Calculated properties

Lu3HfAs4 (Cmmm) / r2SCAN / modulus of elasticity in shear: 70 GPa / Young's modulus: 170 GPa
Y4TlS2 (Cmcm) / r2SCAN / modulus of elasticity in shear: 40 GPa / Young's modulus: 102 GPa
Rb3GdBr6 (C2) / r2SCAN / modulus of elasticity in shear: 4 GPa / Young's modulus: 10 GPa
BiSbS3 (Pnma) / r2SCAN+rVV10 / modulus of elasticity in shear: 19 GPa / Young's modulus: 49 GPa
NaNbO2 (P63/mmc) / r2SCAN / modulus of elasticity in shear: 112 GPa / Young's modulus: 273 GPa
Ba2ZnSe3 (Pnma) / r2SCAN+rVV10 / modulus of elasticity in shear: 24 GPa / Young's modulus: 61 GPa
ZrV2O6 (Cm) / r2SCAN / modulus of elasticity in shear: 72 GPa / Young's modulus: 188 GPa
La5AuTe4 (I4/m) / r2SCAN+rVV10 / modulus of elasticity in shear: 28 GPa / Young's modulus: 73 GPa
Ta2WRe (Fm-3m) / r2SCAN / modulus of elasticity in shear: 126 GPa / Young's modulus: 328 GPa
HfIr2 (I41/amd) / r2SCAN / modulus of elasticity in shear: 126 GPa / Young's modulus: 326 GPa
Ge2TeS2 (Cc) / r2SCAN+rVV10 / modulus of elasticity in shear: 5 GPa / Young's modulus: 11 GPa
CuMg2AlSe4 (Pmn21) / r2SCAN / modulus of elasticity in shear: 21 GPa / Young's modulus: 57 GPa